First-principles data

## trigonal FrRb$_2$Br$_3$ (francium rubidium bromide) (No. 164)
hybrid DFT (HSE06) results
theoretical band gap: 5.21 eV